Simulation summary

Task: estimate the HSE06 result for ZnMoN₂ (P6₃/mmc, #194).
Answer: calculated smallest direct gap 2.37 eV and calculated band-gap energy (incl. SOC) 0.98 eV

Task: estimate the HSE06 result for SrGeF6 (R-3).
Answer: calculated smallest direct gap 9.01 eV